cubic silver(I) phosphate (Ag₃PO₄) (P4̄3n) | GGA-PBEsol | onset of strong absorption (10 per μm): 3.638 eV | reflectance at 589 nm: 15.46 % | refractive index at 589 nm: 2.277 | extinction coefficient at 589 nm: 0.186 | refractive index at 193 nm: 1.817 | extinction coefficient at 193 nm: 0.986; vs measured: refractive index 1.975 (cubic H2_1, at 589 nm)